Within vdW-DF-C09, an As-on-S substitution (next to 1 Mo and 2 W) in orthorhombic WMo2VS8 (Pmm2) (6.25% As) (remark: doubtful) is found to have a near-Fermi-level density of states (DOS, window half-width ≈ 0.4 eV) of 0.368 states/eV per atom.
Sn substituting for Ge in diamond-cubic Ge (Fd-3m) (1 in 32) was studied in r2SCAN, where its energy of substitution equals 0.26 eV.
Within PBEsol, tetragonal ordered Sn0.5Ge0.5O2(001) surface (P-421m) (12.2 Å film) is found to have an E_vac − E_CBM of 5.81 eV.
A neutral As-on-P antisite in CuPt-ordered InP0.5As0.5 (R3m) (28-atom cell, from the pure elements) was studied in PET-OMat-S+D3(BJ) (machine-learned potential), where its ΔEf equals 0.02 eV.
Within HSE06@PBE, a sheet of Sb2SSeI2 (Pmc21) (2 layers) is found to have a theoretical lowest direct bandgap of 2.155 eV.
Within PBE, tetragonal K5Ca2P3 (I4/mmm) is found to have a hole effective mass (harmonic mean over directions) of 0.646 m_0, a Hill shear modulus of 14.00 GPa, a Young's modulus E in the Hill approximation of 34.72 GPa, a single-crystal elastic constant C11 of 43.23 GPa, a single-crystal elastic constant C12 of 17.18 GPa and a single-crystal elastic constant C13 of 10.68 GPa.
Within PBEsol, the (10-10) surface of Zr2CN (R-3m) (5.7 Å film) is found to have a ⟨dNN⟩ of 2.095 angstrom, a film thickness (nucleus to nucleus) of 4.269 angstrom and a smallest interatomic separation of 2.055 angstrom.
Within PW91, orthorhombic InGa2P2As(010) surface (Imm2) (6.0 Å film) is found to have an ionization potential of 4.92 eV.
Within PBE+D3, orthorhombic Hg2ZnSTe2(010) surface (Imm2) (6.6 Å film) (remark: doubtful: it includes the strain energy of another functional's geometry) is found to have a surface energy of 0.38 J m-2.
Within MACE-MPA-0 (machine-learned potential), a neutral Sc-on-Al antisite in rhombohedral ScAl (R-3m) (under +4.5% of biaxial strain in the (111) plane, 32-atom cell, Sc-rich) is found to have a ΔEf of 0.03 eV.
Within HSE06@PBE, orthorhombic Ta2O5(010) surface (Cmmm) (19.7 Å film) is found to have an ionization potential of 6.82 eV.
Within PBEsol, the (11-20) surface of Cs2GeCS (P-6m2) (5.3 Å film) (remark: doubtful) is found to have a near-Fermi-level density of states (DOS, window half-width ≈ 0.2 eV) of 1.044 states/eV per atom.
A neutral interstitial N atom in tetragonal RhAl2 (P4/mmm) (24-atom cell) was studied in r2SCAN, where its max. displacement of host atoms equals 0.251 angstrom.
Within MACE-MPA-0 (machine-learned potential), rhombohedral Sc3In2GaN6 (R3) is found to have a transverse wave speed cT in a polycrystalline solid of 3.071 km/s and a Debye temperature ΘD from the average sound velocity of 420.7 K.
Within PBE, monoclinic MnFeGe2(001) surface (P21) (14.1 Å film) is found to have a surface energy of 1.42 J m-2.
tetragonal K2MgNiF6 (P4/mmm) was studied in PBEsol, where its largest atomic spin magnetic moment equals 1.716 μ_B and its ΔH_mix relative to KNiF3 (Pm-3m) and KMgF3 (Pm-3m) equals -5.912 meV/atom.
open-framework Si (Si24) (Cmcm) was studied in LDA, where its theoretical max. energy gap near EF equals 0.588 eV and its theoretical energy gap between occupied and unoccupied states equals 0.588 eV. In experiments on Si (Cmcm), the band gap is 1.3 eV (orthorhombic o-Si24 (CAS zeolite type), quasidirect, approximate).
The neutral Ga self-interstitial in monoclinic GaAl5P2Sb4 (Cm) (36-atom cell, from the pure elements) was studied in PBE (remark: doubtful: it includes the strain energy of another functional's geometry), where its ΔEf equals 1.61 eV.
The (110) surface of TiSnS4 (Imma) (7.5 Å film) was studied in PBEsol, where its E_vac − E_CBM equals 5.50 eV.
Within LDA, trigonal InGaNAs(11-20) surface (P3m1) (3.5 Å film) is found to have a surface energy of 0.10 J m-2.
A freestanding sheet of monoclinic ZrSnS4 (C2/m) (3 layers) was studied in PBE+D3(BJ), where its theoretical bandgap equals 0.21 eV.
orthorhombic Cs2Te(110) surface (Pnma) (9.7 Å film) was studied in PBEsol, where its ionization potential equals 3.09 eV. When Cs2Te (Pnma) is measured, the ionisation energy is 3.5 eV (photoemission threshold, Eg + Ea).
A neutral Pb vacancy in Pb2AlNbO6 (Pm) (30-atom cell) was studied in r2SCAN, where its average outward movement of the atoms coordinating the defect site equals 0.049 angstrom and its max. displacement of host atoms equals 0.749 angstrom.
alpha-cristobalite-like CO2 (P41212) was studied in r2SCAN, where its maximum zone-centre vibrational frequency of the computational cell equals 1265 cm^-1.
Within HSE06, a Te-on-I substitution in tetragonal RbNaHI (P4mm) (12.5% Te) is found to have a theoretical max. energy gap near EF of 3.162 eV, a theoretical energy gap between occupied and unoccupied states of 0.966 eV, a net spin magnetic moment per cell of 1 μ_B and a largest atomic spin magnetic moment of 0.436 μ_B.
CaCu5-type LaCu5 (P6/mmm) was studied in SCAN, where its near-Fermi-level density of states (DOS, window half-width ≈ 0.4 eV) equals 0.581 states/eV per atom.
Within PET-OMat-S (machine-learned potential), Li4Se3S (P3m1) is found to have a transverse wave speed cT in a polycrystalline solid of 2.054 km/s and a Debye temperature ΘD from the average sound velocity of 257.9 K.
monoclinic TlBS3(010) surface (P21/c) (11.8 Å film) was studied in HSE06@PBE, where its theoretical lowest direct bandgap equals 3.048 eV.
The (110) surface of RuNiSi2 (P4/mmm) (8.2 Å film) was studied in PBEsol, where its E_vac − EF equals 4.79 eV.
A neutral Hf-on-Cu antisite in MoSi2-type Hf2Cu (I4/mmm) (under -0.8% of biaxial strain in the (001) plane, 27-atom cell) was studied in PBEsol, where its near-Fermi-level density of states (DOS, window half-width ≈ 0.4 eV) equals 0.784 states/eV per atom.
tetragonal Sr2CdSi2O7 (P-421m) was studied in RPBE, where its theoretical bandgap equals 3.71 eV.
orthorhombic FeTeSe(100) surface (Pmn21) (5.6 Å film) was studied in MS2 (remark: doubtful: it includes the strain energy of another functional's geometry), where its surface energy equals 1.30 J m-2.